First-principles data

Formula & Symmetry & Functional & Remark & Highest zone-center phonon [cm⁻¹] \\
\hline
ScBr$_{2}$I & P6$_{3}$/mmc & PET-OMat-S (machine-learned potential) & without LO-TO splitting & 294 \\
MnPd$_{8}$ & I4/mmm & GGA-PBEsol & without LO-TO splitting & 211 \\